Computed values

Compound  Case  Theory  Remark  Binding energy (positive if bound) relative to 2 separate atoms of interstitial H 5.4 Å into the amorphous SiO2 (Fermi level at the VBM of Si) [eV]  Binding energy (positive if bound) relative to 2 separate atoms of interstitial H 5.4 Å into the amorphous SiO2 (Fermi level at mid-gap of Si) [eV]  Binding energy (positive if bound) relative to 2 separate atoms of interstitial H 5.4 Å into the amorphous SiO2 (Fermi level at the CBM of Si) [eV]
O vacancy with added 2 H near the interface of SiO2 on Si(001) (model 3)  in the amorphous SiO2, 0.4 Å away from interface 1  HSE06  one site in one model; not checked against measurements  1.41  2.53  3.64